Simulation summary

| compound | system | method | remark | result |
|---|---|---|---|---|
| an isolated pair of neutral Ne and Cr atoms | lowest electronic state found, classical scattering by the repulsive part of the potential, by centre-of-mass energy | scalar-relativistic LDA | not checked against measurements | transport cross section at 100 eV 2.53 Å²; transport cross section at 300 eV 1.35 Å²; transport cross section at 1000 eV 0.651 Å²; transport cross section at 3000 eV 0.289 Å² |
| clean Si(001)-2×1 | band of the Ge-H stretch of GeH bonded to three Si (one mode per cell) at the reacting site after the step PH3(g) → PH2* + H* (at the two atoms of one dimer (bare Si and bare Ge)), 2.4 nm² cell | r2SCAN+rVV10 | not checked against measurements; this method's intensities are noisy on Si and Ge, and weak ones by twofold or more; the product may have lower forms | integrated IR absorption intensity per cell, polarised along the surface normal 19 km/mol |
| [Ru(NH3)5(H2O)]2+ cation in aqueous media | octahedral, singlet | ωB97M-V/SMD//B3LYP-D4 with no outer waters | - | HOMO eigenvalue -7.547 eV; LUMO energy (may be a diffuse state) 0.588 eV; ΔG_solv (implicit solvent) -802.2 kJ mol⁻¹; dipole moment relative to the centre of mass 2.08 D |
| OH-terminated amorphous HfO2 (6.7 OH nm⁻²) | C atom (bonded to 3 H and C; one of 3 alike) of intact adsorbed AlEt3, coverage 0.84 per nm² | r2SCAN ΔSCF on r2SCAN+rVV10 geometries | its lab check passed, but had no case like this; one small patch, and a learned potential made the glass | binding energy E_b of the carbon 1s level with respect to the vacuum level of the surface without adsorbates (calibrated to one measured line) 288.71 eV |
| clean (110) surface of tungsten | reaction [C4H10O3P]H* + Ru(EtCp)2 → [C4H10O3P]Ru(EtCp)* + EtCpH (Ru(EtCp)2 = bis(ethylcyclopentadienyl)ruthenium) at a full inhibitor layer of butylphosphonic acid (bound by BuPO3H2 → PC4H10O3* + ½ H2; 5.4 per nm²), less one molecule per cell,, 1.48 nm² cell, gas at 10 Pa | transition-state theory on optB88-vdW//r2SCAN+rVV10 | not checked against measurements; from a constrained structure, not a true saddle; the final products' energy is unknown; the reference layer relaxed to a lower form; with estimated vibrations | log10 of the net rate per site in s⁻¹ at 150 °C, ignoring competing reactions -58.2; log10 of the net rate per site in s⁻¹ at 250 °C, ignoring competing reactions -47.4; log10 of the net rate per site in s⁻¹ at 350 °C, ignoring competing reactions -40.1 |
| Ru(acac)(CO) adsorbed on Ru/Si-terminated CsCl-type RuSi(110) | acac: acetylacetonate | rev-vdW-DF2 | - | d(Ru_ads–Si_surf), shortest 2.27 Å; minimum Ru-Ru bond length between adsorbate and surface 2.85 Å; d(C_ads–Ru_surf), shortest 2.07 Å; maximum C–C bond distance in the adsorbate 1.50 Å; d_max(Ru-O) within the adsorbate 2.19 Å; d_max(C-O) within the adsorbate 1.27 Å |
| the aqueous cleavage of the Si-Sn bond of SiH3-SnH3 (a cluster model of SiGeSn) by water | 3 further explicit waters, in pure water, direct path with no adduct | PBE0-D3(BJ)/SMD//B3LYP-D4 | this method missed its lab check | Gibbs free energy barrier at 25 °C (largest rise from the reactants or any preceding minimum) 73.8 kJ mol⁻¹; log10 of the Eyring rate constant per bond (s⁻¹) in pure water at 25 °C -0.1 |
| amorphous In-Ga oxide (In:Ga = 1:2) | In atom (bonded to 5 O; 3.88 Å from the defect) at an O vacancy holding one H (charge +1; as H on metal; the missing O was bonded to 4 Ga; nearest metals Ga at 1.8 Å, Ga at 2.0 Å, Ga at 2.2 Å, Ga at 2.2 Å and Ga at 3.3 Å) | HSE06 on r2SCAN geometries | such values missed their lab check, which had only other elements; a learned potential made the glass | ¹¹⁵In C_Q -257 MHz |